Computed values

| crystal | case | theory | remark | total dipole moment [D] |
|---|---|---|---|---|
| gaseous Co(CO)2(NO)(PH3) | name: dicarbonyl(nitrosyl)(phosphine)cobalt | ωB97M-V without VV10//ωB97X-D3(BJ) | spin-contaminated | 3.35 |
| gaseous NI | name: nitrogen monoiodide | ωB97M-V without VV10//ωB97X-D3(BJ) | - | 1.72 |